Simulation summary

1. In2PAs in P-4m2: DFT (r2SCAN) Hill shear modulus 31.47 GPa, Young's modulus (Voigt–Reuss–Hill average) 80.91 GPa, elastic stiffness c11 111.9 GPa, elastic stiffness c12 27.54 GPa, elastic stiffness c13 49.10 GPa, elastic stiffness c33 90.31 GPa